First-principles data

According to DFT-LDA, rocksalt-structured AlN with substitutional In at a cation fraction of 4.17% (stress-free, one quasi-random Al46In2N48 cell) (remark: the same calculation in r2SCAN+rVV10 missed its lab check) has an energy above the wurtzite phase of 255.2 meV per formula unit.
According to HSE06 on r2SCAN+rVV10 geometries, (Ca, Nb) co-doped layered hexagonal GaN with 4.17% Ca and 2.08% Nb on the cation sites, layers held flat (stress-free, one quasi-random Ga45Ca2NbN48 cell) (remark: not checked against measurements) has an energy above the wurtzite phase of 427.4 meV per formula unit.
According to DFT-LDA, Ge-substituted GaN in the zinc blende structure, 18.8% of cation sites, charge-balanced by empty cation sites (6.25% of cation sites) (stress-free, one quasi-random Ga36Ge9N48 cell) (remark: not checked against measurements) has an energy above the wurtzite phase of 24.7 meV per formula unit.
According to r2SCAN+rVV10, Mg-doped zinc-blende ZnO (8.33% of cations replaced) (stress-free, one quasi-random Zn44Mg4O48 cell) (remark: not checked against measurements) has an energy above the wurtzite phase of 19.7 meV per formula unit.
According to HSE06 on r2SCAN+rVV10 geometries, (Mg, Si) co-doped layered hexagonal AlN with 16.7% Mg and 16.7% Si on the cation sites, layers held flat (stress-free, one quasi-random Al32Mg8Si8N48 cell) (remark: not checked against measurements) has an energy above the wurtzite phase of 240.4 meV per formula unit.
At the DFT-LDA level, GaN in the zinc blende structure with zinc occupying 8.33% of the cation sites and oxygen 8.33% of the anion sites (stress-free, one quasi-random Ga44Zn4N44O4 cell) (remark: not checked against measurements) shows an energy above the wurtzite phase of 5.1 meV per formula unit.
According to r²SCAN, layered hexagonal GaN alloyed with Sc (33.3% of the cation sublattice), flat layers imposed (stress-free, one quasi-random Ga32Sc16N48 cell) (remark: not checked against measurements) has an energy above the wurtzite phase of 211.4 meV per formula unit.
According to DFT-LDA, (Zn, Si) co-doped layered hexagonal AlN with 12.5% Zn and 12.5% Si on the cation sites, layers held flat (stress-free, one quasi-random Al36Zn6Si6N48 cell) (remark: not checked against measurements) has an energy above the wurtzite phase of 250.3 meV per formula unit.
According to GGA-PBEsol, cubic rocksalt (B1) AlN with calcium and tantalum substituting 33.3% and 16.7% of the cations, respectively (stress-free, one quasi-random Al24Ca16Ta8N48 cell) (remark: the same calculation in r2SCAN+rVV10 missed its lab check) has an energy above the wurtzite phase of 12.5 meV per formula unit.
According to r2SCAN+rVV10, Lu-doped zinc-blende Ga₀.₇₅Sc₀.₂₅N (2.08% of cations replaced) (stress-free, one quasi-random Ga35Sc12LuN48 cell) (remark: not checked against measurements) has an energy above the wurtzite phase of 57.3 meV per formula unit.
At the HSE06 on r2SCAN+rVV10 geometries level, layered hexagonal ZnO alloyed with Sr (16.7% of the cation sublattice), flat layers imposed (stress-free, one quasi-random Zn40Sr8O48 cell) (remark: not checked against measurements) shows an energy above the wurtzite phase of 148.1 meV per formula unit.
According to HSE06 on r2SCAN+rVV10 geometries, rocksalt-structured ZnO with substitutional Cd at a cation fraction of 50% (stress-free, one quasi-random Zn24Cd24O48 cell) (remark: the same calculation in r2SCAN+rVV10 missed its lab check; an electronic state is unsure) has an energy above the wurtzite phase of 164.3 meV per formula unit.
According to HSE06 on r2SCAN+rVV10 geometries, layered hexagonal (held flat) Al0.83Sc0.17N with O on 12.5% of the anion sites and compensating vacancies on 4.17% of the cation sites (stress-free, one quasi-random Al38Sc8N42O6 cell) (remark: not checked against measurements) has an energy above the wurtzite phase of 125.4 meV per formula unit.
At the r²SCAN level, (Mg, Si) co-doped layered hexagonal GaN with 12.5% Mg and 12.5% Si on the cation sites, layers held flat (stress-free, one quasi-random Ga36Mg6Si6N48 cell) (remark: not checked against measurements) shows an energy above the wurtzite phase of 432.9 meV per formula unit.
According to r2SCAN+rVV10, (Zn, Ta) co-doped layered hexagonal AlN with 25% Zn and 12.5% Ta on the cation sites, layers held flat (stress-free, one quasi-random Al30Zn12Ta6N48 cell) (remark: not checked against measurements) has an energy above the wurtzite phase of 161.6 meV per formula unit.
At the r²SCAN level, rock salt GaN with Mg on 12.5% of the cation sites and compensating vacancies on 4.17% of the N sites (stress-free, one quasi-random Ga42Mg6N46 cell) (remark: the same calculation in r2SCAN+rVV10 missed its lab check) shows an energy above the wurtzite phase of 649.4 meV per formula unit.
At the r²SCAN level, layered hexagonal (held flat) GaN with Si on 18.8% of the cation sites and compensating vacancies on 6.25% of the cation sites (stress-free, one quasi-random Ga36Si9N48 cell) (remark: not checked against measurements) shows an energy above the wurtzite phase of 427.9 meV per formula unit.
At the r2SCAN+rVV10 level, zinc blende AlN with Zn on 12.5% of the cation sites and Zr on 12.5% of the cation sites (stress-free, one quasi-random Al36Zn6Zr6N48 cell) (remark: not checked against measurements) shows an energy above the wurtzite phase of 31.5 meV per formula unit.
According to HSE06 on r2SCAN+rVV10 geometries, zinc blende GaN with Hf on 18.8% of the cation sites and compensating vacancies on 6.25% of the cation sites (stress-free, one quasi-random Ga36Hf9N48 cell) (remark: not checked against measurements) has an energy above the wurtzite phase of 57.8 meV per formula unit.
At the GGA-PBEsol level, held-flat layered hexagonal GaN with O on the anion sublattice (6.25% of sites) and compensating vacancies on the cation sublattice (2.08% of sites) (stress-free, Ga47N45O3 cell) (remark: not checked against measurements) shows an energy above the wurtzite phase of 429.2 meV per formula unit.
At the r2SCAN+rVV10 level, magnesium- and oxygen-doped cubic rocksalt Al₀.₇₅Sc₀.₂₅N (2.08% of cation sites and 2.08% of anion sites, respectively) (stress-free, one quasi-random Al35Sc12MgN47O cell) (remark: this method missed its lab check) shows an energy above the wurtzite phase of 148.1 meV per formula unit.
According to DFT-LDA, layered hexagonal Al₀.₆₇Sc₀.₃₃N alloyed with Lu (8.33% of the cation sublattice), flat layers imposed (stress-free, one quasi-random Al28Sc16Lu4N48 cell) (remark: not checked against measurements) has an energy above the wurtzite phase of 32.8 meV per formula unit.
At the DFT-LDA level, rock salt AlN with Be on 8.33% of the cation sites and O on 8.33% of the anion sites (stress-free, one quasi-random Al44Be4N44O4 cell) (remark: the same calculation in r2SCAN+rVV10 missed its lab check) shows an energy above the wurtzite phase of 202.4 meV per formula unit.
According to HSE06 on r2SCAN+rVV10 geometries, layered hexagonal (held flat) AlN with Zn on 6.25% of the cation sites and compensating vacancies on 2.08% of the N sites (stress-free, one quasi-random Al45Zn3N47 cell) (remark: not checked against measurements) has an energy above the wurtzite phase of 186.9 meV per formula unit.
At the HSE06 on r2SCAN+rVV10 geometries level, layered hexagonal (held flat) AlN with Zn on 25% of the cation sites and Si on 25% of the cation sites (stress-free, one quasi-random Al24Zn12Si12N48 cell) (remark: not checked against measurements) shows an energy above the wurtzite phase of 388.4 meV per formula unit.
According to r2SCAN+rVV10, GaN, layered hexagonal, buckling suppressed by constraint, Si dopant on 12.5% and compensating V_cation on 4.17% of cation sites (stress-free, one quasi-random Ga40Si6N48 cell) (remark: not checked against measurements) has an energy above the wurtzite phase of 434.3 meV per formula unit.
At the r²SCAN level, Ga-doped zinc-blende Al₀.₇₅Sc₀.₂₅N (50% of cations replaced) (stress-free, one quasi-random Ga24Sc12Al12N48 cell) (remark: not checked against measurements) shows an energy above the wurtzite phase of 66.1 meV per formula unit.
According to DFT-LDA, layered hexagonal Al₀.₇₅Sc₀.₂₅N alloyed with Lu (4.17% of the cation sublattice), flat layers imposed (stress-free, one quasi-random Al34Sc12Lu2N48 cell) (remark: not checked against measurements) has an energy above the wurtzite phase of 72.7 meV per formula unit.
At the GGA-PBEsol level, layered hexagonal AlN alloyed with Cr (16.7% of the cation sublattice), flat layers imposed (stress-free, one quasi-random Al40Cr8N48 cell) (remark: not checked against measurements; an electronic state is unsure) shows an energy above the wurtzite phase of 75.6 meV per formula unit.
According to r²SCAN, Lu-doped zinc-blende Al₀.₈₃Sc₀.₁₇N (16.7% of cations replaced) (stress-free, one quasi-random Al32Sc8Lu8N48 cell) (remark: not checked against measurements) has an energy above the wurtzite phase of 105.9 meV per formula unit.
At the r2SCAN+rVV10 level, magnesium and tantalum co-doped zinc blende AlN, 16.7 at.% Mg and 8.33 at.% Ta on the cation sublattice (stress-free, one quasi-random Al36Mg8Ta4N48 cell) (remark: not checked against measurements) shows an energy above the wurtzite phase of 120.8 meV per formula unit.
According to r2SCAN+rVV10, rock salt ZnO with Ca on 25% of the cation sites (stress-free, one quasi-random Zn36Ca12O48 cell) (remark: this method missed its lab check) has an energy above the wurtzite phase of 43.3 meV per formula unit.